Simulation summary

1. NiZrO₃ (R3̄), (101̄0) biaxial strain, ε_∥ = +1.5%, ε_⊥ = 0: LDA net magnetic moment 0.40 μB/atom
2. GaBP₂ (P4̄m2), -1% uniaxial strain parallel to [001]: r²SCAN mean transverse strain 0.257 %